Simulation summary

tetragonal Zr₂CrZn (space group P4/mmm) by DFT (r2SCAN) -> Curie temperature 407 K, mean field temperature 652 K, Curie Weiss temperature 652 K, magnon bandwidth 365 meV
monoclinic Ag₂NiRhF₈ (space group P2/m) by DFT (r2SCAN) -> Curie temperature 76 K, spin wave stiffness 286 meV Å², exchange stiffness 0.69 pJ/m
orthorhombic Ti₃VGa₂ (space group Cmmm) by DFT (r2SCAN) -> Curie temperature 269 K, mean field temperature 309 K, Curie Weiss temperature 309 K, magnon bandwidth 144 meV
trigonal Ca₃Mg₂Ni₂As₄ (space group P3̄m1) by DFT (r2SCAN) -> Curie temperature 40 K, mean field temperature 84 K, Curie Weiss temperature 84 K
orthorhombic Mo₅Cr (space group Cmmm) by DFT (r2SCAN) -> Curie temperature 488 K, mean field temperature 538 K, Curie Weiss temperature 538 K, magnon bandwidth 379 meV
monoclinic RbK₂Cu₂Cl₆ (space group C2/m) by DFT (r2SCAN) -> Curie temperature 12 K, spin wave stiffness 34 meV Å², exchange stiffness 0.04 pJ/m
tetragonal ScZrFeNi (space group P4mm) by DFT (r2SCAN) -> Curie temperature 501 K, mean field temperature 634 K, Curie Weiss temperature 634 K, magnon bandwidth 670 meV
Cs2Cd3ScF12 (space group R-3m) by DFT (r2SCAN) -> Curie temperature 29 K, magnon bandwidth 1340 meV